Simulation summary

Within DFT-PBE, InSc₃O₆ (Cm) is found to have a mean electron effective mass of 0.70 electron masses.
In₂Ga₂Al₃P₇ (I-4m2) (under uniaxial strain of -3% in the [001] direction) was studied in DFT-PBEsol (remark: doubtful), where its mean electron effective mass equals 0.34 electron masses.